Y3Rh7P2 [Cmmm] / r²SCAN / CIE L* 81 / color coordinate a* 0.00 / b* 3 / CIE 1976 a,b chroma 3
AuAlTe [C2/m] / r²SCAN+rVV10 / CIE L* 71 / color coordinate a* 2 / b* 0.00 / CIE 1976 a,b chroma 2
SrCa<sub>4</sub>Ir [Immm] / r²SCAN / CIE L* 78 / color coordinate a* -1 / b* 13 / CIE 1976 a,b chroma 13
Y<sub>3</sub>CS<sub>2</sub> [Immm] / r²SCAN / CIE L* 56 / color coordinate a* -5 / b* -2 / CIE 1976 a,b chroma 5